Simulation summary

According to DFT-r2SCAN, a single strontium impurity atom in ScHf6N (space group C2/c) has a Sr solution enthalpy of 2.64 eV, a Sr solution enthalpy at saturation of 2.64 eV and a misfit volume of Sr of 9.8 Å3.

At the DFT-r2SCAN level, a (110)-oriented Pd4Cu3 surface (space group C2/m) shows a workfunction of 4.78 eV.

According to DFT-HSE06, CuPtPSe2 (space group Cmc21) has a calculated minimum direct band gap of 0.87 eV and a calculated electronic band gap E_g with SOC included of 0.14 eV.

At the DFT-r2SCAN level, CuMgVO4 (space group Cmcm) shows an optical dielectric constant calculated with r2SCAN of 5.44.